DFT results

At the r2SCAN+rVV10 level, an unsupported 6-cation-layer ZrO2 (001) slab cleaved from the antipolar Pbca phase (Miller indices referred to a 10.1 × 5.3 × 5.1 Å cell, clean surface) (remark: not checked against measurements; the k-mesh can miss a band edge) shows a mean electron affinity χ of the two faces, referenced to the bulk conduction band minimum of 2.86 eV.
According to one-shot HSE06 on r2SCAN+rVV10 orbitals and geometries, a free-standing (211) film of 5 cation layers cut from antipolar orthorhombic (Pbca) HfO2 (indexed on a 10.0 × 5.2 × 5.0 Å cell, with 4 H2O taken up on each face per 89 Å² cell) (remark: not checked against measurements; sensitive to the arrangement of H; the k-mesh can miss a band edge) has an electron affinity (EA) from the bulk conduction band minimum, higher-vacuum-level face of 1.42 eV and an electron affinity (EA) based on the bulk conduction band edge, on the side where the vacuum level is lower of 1.21 eV.